Simulation summary

1. a-In–Ga–Zn–O with cation ratio In:Ga:Zn = 4:1:1, O atom (bonded to 3 In; 4.00 Å from the defect) at interstitial H (charge -1; as H on metal; nearest metals In at 1.8 Å, In at 1.9 Å, Zn at 3.1 Å, In at 3.3 Å and Ga at 3.3 Å): r2SCAN meta-GGA (remark: not checked against measurements; a learned potential made the glass; usually not the lowest form at this charge; without the cell's charged background, about 0.2 eV higher per unit of positive charge; with the core hole its sign may differ) O 1s binding energy shift without final-state effects, relative to the O average in the defect-free film -0.35 eV, O 1s BE shift (initial state only, same atom, defective minus pristine) -0.19 eV
2. amorphous InGaZnO4, O atom (bonded to 1 In, 1 Ga and 2 Zn; 3.08 Å from the defect) at interstitial H (charge -1; as a hydroxyl; nearest metals Ga at 2.4 Å, Zn at 2.6 Å, In at 2.8 Å, Ga at 3.1 Å and Zn at 3.3 Å): r2SCAN meta-GGA (remark: not checked against measurements; a learned potential made the glass; metals trap two of the electrons, and in HSE06 such forms are almost never as stable as charge +1; includes a lasting rearrangement of the glass; without the cell's charged background, about 0.2 eV higher per unit of positive charge; with the core hole its sign may differ) O 1s binding energy shift without final-state effects, relative to the O average in the defect-free film 0.50 eV, O 1s BE shift (initial state only, same atom, defective minus pristine) 0.02 eV
3. Ru(0001)/a-HfO<sub>2</sub>/Ru(0001), model's only O atom bonded to three Hf and two Ru in the amorphous HfO2 in a stack: PBEsol on r²SCAN geometries (remark: atoms' shifts narrowly missed their lab check; one small model of the interface; the stack has a lower, rebuilt form; the shift's zero is unsure by a few tenths of an eV) initial-state O 1s binding-energy shift (relative to the mean line 3 to 5.5 Å from the metal in the amorphous HfO2) 1.29 eV
4. a-In-Zn-O (cation ratio In:Zn = 1:5), O atom (bonded to 4 Zn; 2.97 Å from the defect) at interstitial H (charge -1; as H on metal; nearest metals Zn at 1.6 Å, Zn at 1.9 Å, Zn at 2.4 Å, Zn at 2.4 Å and Zn at 2.9 Å): r2SCAN meta-GGA (remark: not checked against measurements; a learned potential made the glass; usually not the lowest form at this charge; without the cell's charged background, about 0.2 eV higher per unit of positive charge; with the core hole its sign may differ) O 1s binding energy shift without final-state effects, relative to the O average in the defect-free film -0.03 eV, O 1s BE shift (initial state only, same atom, defective minus pristine) 0.19 eV
5. a-In–Ga–Zn–O with cation ratio In:Ga:Zn = 4:2:3, O atom (bonded to 2 Ga and 1 Zn; 3.22 Å from the defect) at interstitial H (charge -1; as a hydroxyl; nearest metals Zn at 2.5 Å, Zn at 2.5 Å, In at 2.6 Å, In at 2.9 Å and In at 3.0 Å): r2SCAN meta-GGA (remark: not checked against measurements; a learned potential made the glass; it may ionize in a larger cell; metals trap two of the electrons, and in HSE06 such forms are almost never as stable as charge +1; without the cell's charged background, about 0.2 eV higher per unit of positive charge; with the core hole its sign may differ) O 1s binding energy shift without final-state effects, relative to the O average in the defect-free film -0.13 eV, O 1s BE shift (initial state only, same atom, defective minus pristine) 0.26 eV
6. amorphous In-Ga oxide (In:Ga = 1:1), O atom (bonded to 2 In and 1 Ga; 2.67 Å from the defect) at interstitial H (charge -1; as a hydroxyl; nearest metals In at 2.4 Å, Ga at 2.5 Å, In at 2.5 Å, In at 2.7 Å and Ga at 3.0 Å): r2SCAN meta-GGA (remark: not checked against measurements; a learned potential made the glass; metals trap two of the electrons, and in HSE06 such forms are almost never as stable as charge +1; includes a lasting rearrangement of the glass; without the cell's charged background, about 0.2 eV higher per unit of positive charge; with the core hole its sign may differ) O 1s binding energy shift without final-state effects, relative to the O average in the defect-free film -0.63 eV, O 1s BE shift (initial state only, same atom, defective minus pristine) -0.26 eV
7. amorphous In-Ga oxide (In:Ga = 2:1), O atom (bonded to 2 In and 2 Ga; 3.59 Å from the defect) at an O vacancy holding one H (charge +1; as H on metal; the missing O was bonded to 3 In and 1 Ga; nearest metals In at 2.1 Å, Ga at 2.1 Å, In at 2.4 Å, In at 2.6 Å and In at 3.3 Å): r2SCAN meta-GGA (remark: not checked against measurements; a learned potential made the glass; without the cell's charged background, about 0.2 eV higher per unit of positive charge; with the core hole its sign may differ) O 1s binding energy shift without final-state effects, relative to the O average in the defect-free film 0.42 eV, O 1s BE shift (initial state only, same atom, defective minus pristine) -0.07 eV
8. a-In-Zn-O (cation ratio In:Zn = 1:1), O atom (bonded to 1 In and 3 Zn; 3.55 Å from the defect) at interstitial H (charge -1; as a hydroxyl; nearest metals Zn at 2.4 Å, Zn at 2.4 Å, Zn at 2.5 Å, In at 2.7 Å and In at 3.0 Å): r2SCAN meta-GGA (remark: not checked against measurements; a learned potential made the glass; it may ionize in a larger cell; metals trap two of the electrons, and in HSE06 such forms are almost never as stable as charge +1; without the cell's charged background, about 0.2 eV higher per unit of positive charge; with the core hole its sign may differ) O 1s binding energy shift without final-state effects, relative to the O average in the defect-free film 0.05 eV, O 1s BE shift (initial state only, same atom, defective minus pristine) 0.04 eV